Computed values

Within binary-encounter-Bethe (BEB) theory on G0W0 levels//ωB97X-D3(BJ), gaseous ZnH(CF3) (name: hydrido(trifluoromethyl)zinc) (remark: not checked against measurements) is found to have a total electron impact ionisation cross-section at 12 eV of 0.0560 Å², a total electron impact ionisation cross-section at 15 eV of 0.402 Å², a total electron impact ionisation cross-section at 20 eV of 1.59 Å², a total electron impact ionisation cross-section at 30 eV of 4.09 Å², a total electron impact ionisation cross-section at 50 eV of 6.75 Å² and a total electron impact ionisation cross-section at 70 eV of 7.88 Å².

gaseous PtCl4 (name: platinum tetrachloride) was studied in binary-encounter-Bethe (BEB) theory on G0W0 levels//ωB97X-D3(BJ) (remark: not checked against measurements), where its total electron impact ionisation cross-section at 12 eV equals 0.311 Å², its total electron impact ionisation cross-section at 15 eV equals 2.78 Å², its total electron impact ionisation cross-section at 20 eV equals 7.55 Å², its total electron impact ionisation cross-section at 30 eV equals 13.8 Å², its total electron impact ionisation cross-section at 50 eV equals 18.6 Å² and its total electron impact ionisation cross-section at 70 eV equals 19.5 Å².

gaseous SiF3(OtBu) (name: (tert-butoxy)trifluorosilane) was studied in binary-encounter-Bethe (BEB) theory on G0W0 levels//ωB97X-D3(BJ) (remark: not checked against measurements), where its total electron impact ionisation cross-section at 12 eV equals 0.0303 Å², its total electron impact ionisation cross-section at 15 eV equals 0.776 Å², its total electron impact ionisation cross-section at 20 eV equals 3.90 Å², its total electron impact ionisation cross-section at 30 eV equals 9.74 Å², its total electron impact ionisation cross-section at 50 eV equals 15.4 Å² and its total electron impact ionisation cross-section at 70 eV equals 17.2 Å².

gaseous NbF5(NHMe2) (name: (dimethylamine)pentafluoroniobium) was studied in binary-encounter-Bethe (BEB) theory on Hartree-Fock orbitals with an ωB97M-V threshold (remark: not checked against measurements), where its total electron impact ionisation cross-section at 12 eV equals 0.0286 Å², its total electron impact ionisation cross-section at 15 eV equals 0.263 Å², its total electron impact ionisation cross-section at 20 eV equals 1.87 Å², its total electron impact ionisation cross-section at 30 eV equals 6.58 Å², its total electron impact ionisation cross-section at 50 eV equals 11.7 Å² and its total electron impact ionisation cross-section at 70 eV equals 13.7 Å².

Within binary-encounter-Bethe (BEB) theory on G0W0 levels//ωB97X-D3(BJ), gaseous NiF(OH) (name: fluoro(hydroxo)nickel) (remark: not checked against measurements) is found to have a total electron impact ionisation cross-section at 12 eV of 0.00432 Å², a total electron impact ionisation cross-section at 15 eV of 0.434 Å², a total electron impact ionisation cross-section at 20 eV of 1.58 Å², a total electron impact ionisation cross-section at 30 eV of 3.39 Å², a total electron impact ionisation cross-section at 50 eV of 5.31 Å² and a total electron impact ionisation cross-section at 70 eV of 6.13 Å².

Within binary-encounter-Bethe (BEB) theory on G0W0 levels//ωB97X-D3(BJ), gaseous ScCl3(NH3) (name: amminetrichloroscandium) (remark: not checked against measurements) is found to have a total electron impact ionisation cross-section at 12 eV of 0.269 Å², a total electron impact ionisation cross-section at 15 eV of 2.97 Å², a total electron impact ionisation cross-section at 20 eV of 7.05 Å², a total electron impact ionisation cross-section at 30 eV of 12.4 Å², a total electron impact ionisation cross-section at 50 eV of 16.5 Å² and a total electron impact ionisation cross-section at 70 eV of 17.1 Å².

gaseous HfF4(NHMe2) (name: (dimethylamine)tetrafluorohafnium) was studied in binary-encounter-Bethe (BEB) theory on G0W0 levels//ωB97X-D3(BJ) (remark: not checked against measurements), where its total electron impact ionisation cross-section at 12 eV equals 0.0168 Å², its total electron impact ionisation cross-section at 15 eV equals 0.410 Å², its total electron impact ionisation cross-section at 20 eV equals 3.37 Å², its total electron impact ionisation cross-section at 30 eV equals 8.49 Å², its total electron impact ionisation cross-section at 50 eV equals 13.7 Å² and its total electron impact ionisation cross-section at 70 eV equals 15.6 Å².

Within binary-encounter-Bethe (BEB) theory on G0W0 levels//ωB97X-D3(BJ), gaseous GaH(OH)2 (name: hydridodihydroxogallium) (remark: not checked against measurements) is found to have a total electron impact ionisation cross-section at 12 eV of 0.0276 Å², a total electron impact ionisation cross-section at 15 eV of 0.729 Å², a total electron impact ionisation cross-section at 20 eV of 2.18 Å², a total electron impact ionisation cross-section at 30 eV of 4.34 Å², a total electron impact ionisation cross-section at 50 eV of 6.51 Å² and a total electron impact ionisation cross-section at 70 eV of 7.23 Å².